* tetragonal MoO₂(100) deposited on tetragonal ZnIn₂Se₄(100): r2SCAN+rVV10 with HSE06 band edges (remark: this method failed a lab check: a barrier's change between two metals on one substrate) electron barrier 0.85 eV, hole barrier 0.96 eV
* TaPt₂ in contact with diamond(001): r2SCAN with HSE06 band edges (remark: this method failed its lab check) electron barrier 4.18 eV, hole barrier 1.12 eV
* Fm-3m Al(100) on P21/c La2Si2O7(100): r2SCAN+rVV10 with HSE06 band edges (remark: this method failed a lab check: a barrier's change between two metals on one substrate) electron barrier 4.32 eV, hole barrier 2.63 eV
* P63/mmc AuSn(0001) on Immm RbO(011): r2SCAN+rVV10 with HSE06 band edges (remark: this method failed a lab check: a barrier's change between two metals on one substrate) electron barrier 2.62 eV, hole barrier 0.88 eV
* orthorhombic Pd₃S(001) deposited on TiO₂(101) [I4₁/amd]: r2SCAN+rVV10 with HSE06 band edges (remark: this method failed a lab check: a barrier's change between two metals on one substrate) electron barrier 0.23 eV, hole barrier 3.36 eV
* cubic MgPd(110) deposited on orthorhombic LaGaO₃(001): r2SCAN+rVV10 with HSE06 band edges (remark: this method failed a lab check: a barrier's change between two metals on one substrate) electron barrier 2.11 eV, hole barrier 3.39 eV
* YAu on GaAs(110): r2SCAN with HSE06 band edges (remark: this method failed its lab check) electron barrier 0.26 eV, hole barrier 0.97 eV
* Al₃Sc(111) deposited on SrO-ended cubic perovskite-structured SrTiO₃(001): r2SCAN+rVV10 with HSE06 band edges electron barrier 0.22 eV